Calculated properties

Ga5AlN6 (space group Pmm2), neutral Ga vacancy (site 2 of 3), 48-atom cell by r2SCAN+D4 → net spin moment of the cell 3 μB, largest spin moment on one atom 0.577 μB
trigonal mercuric oxide (HgO) (space group P3₂21), substitutional manganese impurity at the mercury site, 1 in every 12 substituted by PBEsol+SOC (remark: doubtful: the moment doesn't fit the electron count, so bands are partly filled on this k-mesh) → net spin moment of the cell 4.452 μB, largest spin moment on one atom 3.926 μB, largest orbital moment on one atom, in size 0.014 μB
bismuth selenobromide (BiSeBr), substitutional antimony impurity at the selenium site in a sheet, 1 in every 12 substituted by HISS → net spin moment of the cell 1 μB, largest spin moment on one atom 0.312 μB
Cs2Sr2AsBi (space group P4mm), Sn substituting for Bi, 1 in 4 by r2SCAN+D3(BJ) → net spin moment of the cell 1 μB, largest spin moment on one atom 0.435 μB
rhombohedral LiLa₂FeO₆ (space group R3̄), substitutional rhodium impurity at the iron site, 1 in every 4 substituted by vdW-DF-cx (remark: not the ground state) → net spin moment of the cell 11 μB, largest spin moment on one atom 2.240 μB
stibnite Sb2S3 (space group Pnma), Ni substituting for Sb (5-fold site), 1 in 16 by PBEsol+SOC → net spin moment of the cell 1.002 μB, largest spin moment on one atom 0.504 μB, largest orbital moment on one atom, in size 0.056 μB
chalcopyrite magnesium germanium phosphide, substitutional silver impurity at the magnesium site, 6.25% Ag-doped by HSE06 (remark: doubtful) → net spin moment of the cell 1 μB
monoclinic Ca₂MnSbO₆ (space group C2/m), neutral hydrogen interstitial, 40-site supercell by PBEsol (remark: not the ground state) → net spin moment of the cell 17 μB, largest spin moment on one atom 3.479 μB
trigonal Hf₂TiV₂S₁₀ (space group P3̄m1), substitutional bismuth impurity at the vanadium site, 1 in every 6 substituted by GAM → net spin moment of the cell 4 μB
thortveitite-type scandium pyrogermanate (space group C2/m), substitutional rhenium impurity at the germanium site, 1 in every 6 substituted by rev-vdW-DF2 → net spin moment of the cell 0.999 μB, largest spin moment on one atom 0.778 μB
Na2Te2O7 (space group Imma), Ag substituting for Na (site 1 of 2), 1 in 8 by PBEsol (remark: doubtful) → net spin moment of the cell 0.111 μB, largest spin moment on one atom 0.060 μB
chalcopyrite ZnSnAs2 (space group I-42d), Co substituting for Zn, 1 in 10 by MS-PBEl → net spin moment of the cell 3.002 μB, largest spin moment on one atom 2.162 μB
orthorhombic KCuHfS₃ (space group Cmcm), neutral missing copper atom, 36-site supercell by PBEsol (remark: doubtful) → net spin moment of the cell 0.092 μB, largest spin moment on one atom 0.009 μB
hexagonal diamond Si (space group P63/mmc), Na substituting for Si, 1 in 36 by r2SCAN (remark: doubtful: the moment doesn't fit the electron count, so bands are partly filled on this k-mesh) → net spin moment of the cell 0.777 μB, largest spin moment on one atom 0.052 μB
monoclinic InMoO₄F (space group C2/m), substitutional tantalum impurity at the molybdenum site, 1 in every 4 substituted by PBEsol → net spin moment of the cell 1 μB, largest spin moment on one atom 0.221 μB
monoclinic Mg₃Cd₂HgS₆ (space group Cm), neutral missing magnesium atom (site 2 of 3), 36-site supercell by PBEsol (remark: doubtful: the moment doesn't fit the electron count, so bands are partly filled on this k-mesh) → net spin moment of the cell 1.723 μB, largest spin moment on one atom 0.213 μB